DFT results

Q: What does RPA@r²SCAN give for rhombohedral NiF3 (space group R-3c)?
A: The ΔEf is -1.62 eV per atom.

Q: What does MS-PBEl give for Ta3NbCr8 (space group P-4m2)?
A: The DOS within ~0.4 eV of EF is 0.980 states/eV per atom and the ΔE_mix vs. Fd-3m TaCr2 and Fd-3m NbCr2 is -0.342 meV/atom.